Simulation summary

When Co3Si [P63/mmc] is calculated with AM05, the average DOS within approximately ±0.4 eV of the Fermi level is 1.386 states/eV per atom.

We ran r2SCAN meta-GGA on platinum incorporated on the chromium sublattice (6-fold site) in C14 Laves phase TiCr2 (1 in 24) and found that its average DOS within approximately ±0.4 eV of the Fermi level is 0.722 states/eV per atom.

We ran r²SCAN-L on Cu2GeSe3 [#157] and found that its average DOS within approximately ±0.4 eV of the Fermi level is 0.478 states/eV per atom.

We ran HSE06 hybrid DFT on indium incorporated on the zinc sublattice in HfCu4Zn4 [#139] (1 in 12) and found that its average DOS within approximately ±0.4 eV of the Fermi level is 0.267 states/eV per atom.

When the neutral hydrogen interstitial in MgPt2Zn2Ga2 [#166] (28-atom cell) is calculated with HSE06 hybrid DFT, the average DOS within approximately ±0.4 eV of the Fermi level is 0.227 states/eV per atom.

We ran DFT-LDA on Pt7Pd [#225] and found that its average DOS within approximately ±0.4 eV of the Fermi level is 1.564 states/eV per atom.

When a neutral silver vacancy defect in Ca2AgIn8 [#123] (44-atom cell) is calculated with DFT (PBEsol), the average DOS within approximately ±0.4 eV of the Fermi level is 0.449 states/eV per atom.

We ran DFT (PBEsol) on a neutral rhodium vacancy defect in Rh3Bi2S2 [#166] (28-atom cell) and found that its average DOS within approximately ±0.4 eV of the Fermi level is 0.486 states/eV per atom.

We ran HISS on ScZn2 [#194] and found that its average DOS within approximately ±0.4 eV of the Fermi level is 0.499 states/eV per atom.

When S substituting for O in IrO2 [P42/mnm] (1 in 16) is calculated with HSE06 hybrid DFT, the average DOS within approximately ±0.4 eV of the Fermi level is 0.349 states/eV per atom.

We ran DFT-LDA on InGa14Al9N15P9 [#157] and found that its average DOS within approximately ±0.4 eV of the Fermi level is 0.076 states/eV per atom.

When the neutral nitrogen interstitial in BaCa [#166] (32-atom cell) is calculated with DFT (PBEsol), the average DOS within approximately ±0.4 eV of the Fermi level is 1.411 states/eV per atom.

When zirconium incorporated on the iron sublattice in FeB [#63] (1 in 12) is calculated with DFT (PBEsol), the average DOS within approximately ±0.4 eV of the Fermi level is 0.731 states/eV per atom, the spin polarisation of the electronic states near the Fermi level is -39.78 %, the total spin magnetic moment of the cell is 10.69 μB and the highest spin moment of any atom is 1.237 μB.

When Ti2AgAl5 [#123] is calculated with DFT (PBEsol), the average DOS within approximately ±0.4 eV of the Fermi level is 0.440 states/eV per atom.

When SrW6S8 [#148] is calculated with DFT (PBEsol), the average DOS within approximately ±0.4 eV of the Fermi level is 0.520 states/eV per atom.

When a neutral platinum-on-silicon antisite (site 2 of 3) in Ca2RuPt3Si4 [#115] (30-atom cell) is calculated with DFT (PBEsol), the average DOS within approximately ±0.4 eV of the Fermi level is 0.401 states/eV per atom.

When a neutral Sb-on-Ni antisite in YbNiSb [F-43m] (24-atom cell) is calculated with r2SCAN meta-GGA (remark: 4f moments left out), the average DOS within approximately ±0.4 eV of the Fermi level is 0.646 states/eV per atom, the total spin magnetic moment of the cell is 0.001 μB and the highest spin moment of any atom is 0.000 μB.

We ran WC on cadmium incorporated on the manganese sublattice in V3CrMn [#15] (1 in 6) and found that its average DOS within approximately ±0.4 eV of the Fermi level is 0.774 states/eV per atom.

We ran DFT (PBEsol) on Si substituting for Ga in InGaS2 [I4/mcm] (1 in 8) and found that its average DOS within approximately ±0.4 eV of the Fermi level is 0.051 states/eV per atom.

We ran DFT-LDA on a neutral O interstitial in Y3O [P6322] (24-atom cell) and found that its average DOS within approximately ±0.4 eV of the Fermi level is 1.073 states/eV per atom.

When Ir8Pt [#12] is calculated with HSE06 hybrid DFT, the average DOS within approximately ±0.4 eV of the Fermi level is 0.738 states/eV per atom.

When Ta3W13 [#38] is calculated with HSE12s, the average DOS within approximately ±0.4 eV of the Fermi level is 0.306 states/eV per atom.

We ran HSE06 hybrid DFT on YScSb2 [#164] (remark: doubtful) and found that its average DOS within approximately ±0.4 eV of the Fermi level is 0.134 states/eV per atom.

We ran r²SCAN-L on TiHfCN [P4mm] and found that its average DOS within approximately ±0.4 eV of the Fermi level is 0.295 states/eV per atom.